Calculated properties

formula & system & method & remark & result \\
\hline
a Si dangling bond (backed by two Ge and one Si) with added OH near the interface of HfO2/SiO2 on Si0.75Ge0.25(001) strained to Si & 0.6 Å into the Si0.75Ge0.25 from interface 4, the lower (001) face of Si0.75Ge0.25 against SiO2 & HISS & one site in one model; shallow levels aren't counted; a lower structure may be missing & lowest-energy charge state over the entire Si$_{0.75}$Ge$_{0.25}$ bandgap 0.00 e \\
the gas-phase reaction Zr(SH)4 → Zr(SH)3 + SH & - & r2SCAN-D4//PBE0-D3(BJ) & not checked against measurements & bond dissociation enthalpy, ΔH_298 370.5 kJ/mol \\